First-principles data

* PdTiZr2Si4 [Pm], +4.5% [001] uniaxial strain: r2SCAN average volume per atom 16.5 Å³ per atom